When the InAlAs (In content 18.75%)/InP heterojunction, strained to InP (001) is calculated with HSE06 + spin-orbit coupling, the ΔE<sub>c</sub> (InP relative to In<sub>0.1875</sub>Al<sub>0.8125</sub>As) is -0.479 eV, the ΔE<sub>v</sub> (In<sub>0.1875</sub>Al<sub>0.8125</sub>As relative to InP) is 0.110 eV, the calculated bandgap of In<sub>0.1875</sub>Al<sub>0.8125</sub>As is 1.753 eV and the calculated bandgap of InP is 1.384 eV.

We ran a dielectric-dependent hybrid + spin-orbit coupling on the PbSnO<sub>3</sub>/LaSc<sub>0.5</sub>Y<sub>0.5</sub>O<sub>3</sub> heterojunction, strained to LaSc<sub>0.5</sub>Y<sub>0.5</sub>O<sub>3</sub> (001) and found that its ΔE<sub>v</sub> (PbSnO<sub>3</sub> relative to LaSc<sub>0.5</sub>Y<sub>0.5</sub>O<sub>3</sub>) is 0.642 eV, its calculated bandgap of PbSnO<sub>3</sub> is 2.931 eV and its calculated bandgap of LaSc<sub>0.5</sub>Y<sub>0.5</sub>O<sub>3</sub> is 6.542 eV.